Calculated properties

We ran r²SCAN on HSE06 geometries on Be replacing Al in α-Al$_{2}$O$_{3}$ (charge 0, spin 1/2, about C1 symmetry, nucleus: Be with 3 O at 1.59 to 1.61 Å, part of the defect, 2.74 Å from the atom with the most spin) and found that its isotropic hyperfine coupling constant for ⁹Be is 0.28 MHz, its ⁹Be anisotropic hyperfine parameter b (A∥ = a + 2b) is -0.38 MHz, its ⁹Be nuclear quadrupolar coupling constant C$_{Q}$ is 1.90 MHz and its atomic spin population (Voronoi partitioning) is -0.002 electrons.